DFT results

compound, case, method, result
aqueous [Bi(C3H4N2)(OH)(H2O)4]²⁺, "pentagonal pyramidal, singlet, ligand bound by 1 ring N, protonated at ring N; ligand, in any protonation state: pyrazole", ωB97M-V/SMD//B3LYP-D4 with no outer waters, IAO net charge q(Bi) 1.77 e; intrinsic atomic orbital charge on the pyrazole ligand 0.24 e; mean net charge per inner-sphere water molecule in the intrinsic atomic orbital basis 0.13 e; IAO partial charge of the OH ligand -0.52 e; max q_IAO(H) 0.433 e
[Bi(C2H3N3)(H2O)7]3+ cation in aqueous media, "square antiprismatic, singlet, ligand bound by 1 ring N, protonated at ring N; ligand, in any protonation state: 1,2,4-triazole", ωB97M-V/SMD//B3LYP-D4 with no outer waters, "IAO net charge q(Bi) 1.81 e; intrinsic atomic orbital charge on the 1,2,4-triazole ligand 0.30 e; mean net charge per inner-sphere water molecule in the intrinsic atomic orbital basis 0.13 e; max q_IAO(H) 0.434 e"
[Bi(C6H4O2)(H2O)3]⁺ cation in water, "roughly square pyramidal, singlet, ligand bound by 2 phenolic O; ligand, in any protonation state: catecholate", ωB97M-V/SMD//B3LYP-D4 with no outer waters, IAO net charge q(Bi) 1.79 e; intrinsic atomic orbital charge on the catecholate ligand -1.20 e; mean net charge per inner-sphere water molecule in the intrinsic atomic orbital basis 0.14 e; max q_IAO(H) 0.436 e
aqueous [Bi(NH2OH)(H2O)7]³⁺, "dodecahedral, singlet, ligand bound by 1 O on N, protonated at amine N; ligand, in any protonation state: hydroxylamine", ωB97M-V/SMD//B3LYP-D4 with no outer waters, IAO net charge q(Bi) 1.82 e; IAO fragment charge of the NH2OH ligand 0.24 e; mean net charge per inner-sphere water molecule in the intrinsic atomic orbital basis 0.13 e; max q_IAO(H) 0.436 e
aqueous-phase [BiCl2(OH)(H2O)2], "distorted square pyramid, spin multiplicity 1", ωB97M-V/SMD//B3LYP-D4 with no outer waters, IAO net charge q(Bi) 1.55 e; mean IAO ligand charge ⟨q(Cl)⟩ -0.60 e; IAO partial charge of the OH ligand -0.55 e; mean net charge per inner-sphere water molecule in the intrinsic atomic orbital basis 0.10 e; max q_IAO(H) 0.428 e
aqueous [Bi(C6H5N3)(OH)(H2O)6]²⁺, "distorted dodecahedral, singlet, ligand bound by 1 ring N, protonated at ring N; ligand, in any protonation state: benzotriazole", ωB97M-V/SMD//B3LYP-D4 with no outer waters, IAO net charge q(Bi) 1.77 e; intrinsic atomic orbital charge on the benzotriazole ligand 0.14 e; mean net charge per inner-sphere water molecule in the intrinsic atomic orbital basis 0.11 e; IAO partial charge of the OH ligand -0.57 e; max q_IAO(H) 0.432 e
[Bi(C3H4N2)(H2O)7]3+ cation in aqueous media, "dodecahedral, singlet, ligand bound by 1 ring N, protonated at ring N; ligand, in any protonation state: pyrazole", ωB97M-V/SMD//B3LYP-D4 with no outer waters, IAO net charge q(Bi) 1.81 e; intrinsic atomic orbital charge on the pyrazole ligand 0.24 e; mean net charge per inner-sphere water molecule in the intrinsic atomic orbital basis 0.14 e; max q_IAO(H) 0.437 e
aqueous [Bi(C2H3O2)(H2O)6]²⁺ ion, "dodecahedral, singlet, ligand bound by 2 carboxyl O; ligand, in any protonation state: acetate", ωB97M-V/SMD//B3LYP-D4 with no outer waters, IAO net charge q(Bi) 1.81 e; intrinsic atomic orbital charge on the acetate ligand -0.60 e; mean net charge per inner-sphere water molecule in the intrinsic atomic orbital basis 0.13 e; max q_IAO(H) 0.435 e